DFT results

At the r2SCAN level, NbPd₁₂Cu₃ in No. 123 shows a mean Bader effective charge QB of Nb of 1.57 e, a mean Bader effective charge QB of Pd of -0.20 e and a mean Bader effective charge QB of Cu of 0.29 e.

At the r2SCAN level, Ru5PtAl6 in Immm shows a mean Bader effective charge QB of Ru of -2.08 e, a mean Bader effective charge QB of Pt of -2.22 e and a mean Bader effective charge QB of Al of 2.10 e.

According to r2SCAN, La2Ga3Ge4 in Cmce has a mean Bader effective charge QB of La of 1.45 e, a mean Bader effective charge QB of Ga of 0.09 e and a mean Bader effective charge QB of Ge of -0.80 e.

According to r2SCAN, La4PdN in C2/c has a mean Bader effective charge QB of La of 0.92 e, a mean Bader effective charge QB of Pd of -1.88 e and a mean Bader effective charge QB of N of -1.80 e.

According to r2SCAN, RuV₄S₈ in No. 194 has a mean Bader effective charge QB of Ru of 0.73 e, a mean Bader effective charge QB of V of 1.43 e and a mean Bader effective charge QB of S of -0.81 e.

At the r2SCAN level, LiIr₃ in No. 44 shows a mean Bader effective charge QB of Li of 0.85 e and a mean Bader effective charge QB of Ir of -0.28 e.

At the r2SCAN level, BaPa₂N₄ in No. 227 shows a mean Bader effective charge QB of Ba of 1.45 e, a mean Bader effective charge QB of Pa of 2.53 e and a mean Bader effective charge QB of N of -1.63 e.

According to r2SCAN, Zn6Ga12Sn in R-3m has a mean Bader effective charge QB of Zn of 0.05 e, a mean Bader effective charge QB of Ga of -0.02 e and a mean Bader effective charge QB of Sn of -0.06 e.

According to r2SCAN, Ni₂InSe₂S in No. 9 has a mean Bader effective charge QB of Ni of 0.58 e, a mean Bader effective charge QB of In of 1.12 e, a mean Bader effective charge QB of Se of -0.69 e and a mean Bader effective charge QB of S of -0.89 e.

According to r2SCAN, CaScPdPt in No. 216 has a mean Bader effective charge QB of Ca of 1.32 e, a mean Bader effective charge QB of Sc of 1.63 e, a mean Bader effective charge QB of Pd of -1.18 e and a mean Bader effective charge QB of Pt of -1.77 e.

According to r²SCAN+rVV10, Rb₂GeCl₄F₂ in No. 12 has a mean Bader effective charge QB of Rb of 0.88 e, a mean Bader effective charge QB of Ge of 2.27 e, a mean Bader effective charge QB of Cl of -0.64 e and a mean Bader effective charge QB of F of -0.75 e.

At the r2SCAN level, Pt₂AlSi in No. 99 shows a mean Bader effective charge QB of Pt of -1.60 e, a mean Bader effective charge QB of Al of 2.16 e and a mean Bader effective charge QB of Si of 1.04 e.

At the r2SCAN level, Fe₃S in No. 82 shows a mean Bader effective charge QB of Fe of 0.42 e and a mean Bader effective charge QB of S of -1.25 e.

At the r²SCAN+rVV10 level, La8GaBi5 in I-4 shows a mean Bader effective charge QB of La of 1.28 e, a mean Bader effective charge QB of Ga of -1.91 e and a mean Bader effective charge QB of Bi of -1.66 e.

According to r²SCAN+U+rVV10, C₂H₁₂F₄N₂O₂V in No. 4 has a mean Bader effective charge QB of N of -1.15 e, a mean Bader effective charge QB of H of 0.39 e, a mean Bader effective charge QB of V of 2.24 e, a mean Bader effective charge QB of C of 0.30 e, a mean Bader effective charge QB of O of -1.11 e and a mean Bader effective charge QB of F of -0.76 e.

At the r2SCAN level, Y₄Ni₃Sn in No. 25 shows a mean Bader effective charge QB of Y of 1.52 e, a mean Bader effective charge QB of Ni of -1.49 e and a mean Bader effective charge QB of Sn of -1.60 e.

At the r2SCAN level, La₃MgAl₂O₉ in No. 164 shows a mean Bader effective charge QB of La of 2.16 e, a mean Bader effective charge QB of Mg of 1.75 e, a mean Bader effective charge QB of Al of 2.59 e and a mean Bader effective charge QB of O of -1.49 e.

According to r2SCAN, MgNi₂Si in No. 194 has a mean Bader effective charge QB of Mg of 1.61 e, a mean Bader effective charge QB of Ni of -0.85 e and a mean Bader effective charge QB of Si of 0.09 e.

At the r2SCAN level, Rb₂K₂Hg₂O in No. 12 shows a mean Bader effective charge QB of Rb of 0.72 e, a mean Bader effective charge QB of K of 0.70 e, a mean Bader effective charge QB of Hg of -0.67 e and a mean Bader effective charge QB of O of -1.50 e.

At the r²SCAN+rVV10 level, Sr₂AgBi₂ in No. 12 shows a mean Bader effective charge QB of Sr of 1.37 e, a mean Bader effective charge QB of Ag of -0.42 e and a mean Bader effective charge QB of Bi of -1.16 e.

At the r2SCAN level, Gd2MgO2Se2 in P42/nmc shows a mean Bader effective charge QB of Gd of 2.07 e, a mean Bader effective charge QB of Mg of 1.64 e, a mean Bader effective charge QB of O of -1.36 e and a mean Bader effective charge QB of Se of -1.54 e.

At the r2SCAN level, Mg2NbPd3Sb3 in Cc shows a mean Bader effective charge QB of Mg of 1.63 e, a mean Bader effective charge QB of Nb of 1.34 e, a mean Bader effective charge QB of Pd of -1.18 e and a mean Bader effective charge QB of Sb of -0.35 e.

According to r2SCAN, platinum diphosphide in No. 58 has a mean Bader effective charge QB of Pt of -0.17 e and a mean Bader effective charge QB of P of 0.09 e.

According to r²SCAN+rVV10, AuO in No. 12 has a mean Bader effective charge QB of Au of 0.85 e and a mean Bader effective charge QB of O of -0.85 e.

At the r²SCAN+rVV10 level, C₁₂H₁₃N₃O in No. 2 shows a mean Bader effective charge QB of C of 0.34 e, a mean Bader effective charge QB of H of 0.08 e, a mean Bader effective charge QB of O of -1.22 e and a mean Bader effective charge QB of N of -1.29 e.

At the r²SCAN+rVV10 level, RbCuTe in No. 187 shows a mean Bader effective charge QB of Rb of 0.76 e, a mean Bader effective charge QB of Cu of 0.06 e and a mean Bader effective charge QB of Te of -0.82 e.

According to r2SCAN, SrRhV2O8 in P-3m1 has a mean Bader effective charge QB of Sr of 1.71 e, a mean Bader effective charge QB of Rh of 1.82 e, a mean Bader effective charge QB of V of 2.25 e and a mean Bader effective charge QB of O of -1.01 e.

According to r²SCAN+U, Ba2Fe2AlF11 in P32 has a mean Bader effective charge QB of Ba of 1.77 e, a mean Bader effective charge QB of Fe of 1.58 e, a mean Bader effective charge QB of Al of 2.63 e and a mean Bader effective charge QB of F of -0.85 e.

At the r²SCAN+rVV10 level, Pt₅RhSe₁₂ in No. 12 shows a mean Bader effective charge QB of Pt of 0.15 e, a mean Bader effective charge QB of Rh of 0.33 e and a mean Bader effective charge QB of Se of -0.09 e.

According to r2SCAN, Ag₂RhF₅ in No. 63 has a mean Bader effective charge QB of Ag of 0.79 e, a mean Bader effective charge QB of Rh of 1.69 e and a mean Bader effective charge QB of F of -0.65 e.

According to r2SCAN, Tl2Sn(PO4)2 in P-3 has a mean Bader effective charge QB of Tl of 0.82 e, a mean Bader effective charge QB of Sn of 2.75 e, a mean Bader effective charge QB of P of 3.88 e and a mean Bader effective charge QB of O of -1.52 e.

According to r²SCAN+rVV10, ordered Cd₀.₂₅Zn₀.₇₅Se in No. 115 has a mean Bader effective charge QB of Cd of 0.80 e, a mean Bader effective charge QB of Zn of 0.83 e and a mean Bader effective charge QB of Se of -0.82 e.